Computed values

reaction Ru(C2H5)Cp(CO)2* + H* → RuCp(CO)2* + C2H6* on Ru(0001) precovered with 10.1 H per nm², slab area 1.59 × 10⁻¹⁴ cm² per cell by RPBE//rev-vdW-DF2 (remark: the barrier may be too high, as the path starts above the reactants' lowest state; the search may have missed a lower arrangement of the layer; the clean surface's cell may differ in width) → transition-state energy relative to that on the clean surface, both referenced to the gas phase 0.44 eV